With LDA, we obtain for YLuSi2O7 [C2] (+1.6% biaxial strain in the (001) plane, other dimensions held) a computed band gap of 4.3 eV.
With LDA (VWN), we obtain for Cu₄AlSi [P-6m2, #187] a computed band gap of 0.0 eV.
Calculations on TlVO₂F₂ [P2₁, #4] with r²SCAN yield a largest spin moment on one atom of 0.000 μB.
With GGA-PBEsol, we obtain for rutile HfO₂ (remark: doubtful: it includes the strain energy of another functional's geometry) an energy relative to the fluorite structure of 1.37 meV/atom.
Calculations on Ti₂TaPd₃Ge₃ [Amm2, #38] ((100) plane strained biaxially by +3%, remaining dimensions unchanged) with r²SCAN yield a computed band gap of 0.0 eV.
Calculations on a two-dimensional (2D) nanosheet of SnPtS₄ with HSE yield a computed band gap of 2.2 eV.
Calculations on HfMoWTiO₈ [Pmmm, #47] with revPBE yield a spin polarisation near the Fermi level of 38.49 % and a largest spin moment on one atom of 1.432 μB.
Calculations on paraelectric SnPS₃ with GGA-PBE yield an energy of formation of -0.4 eV per atom.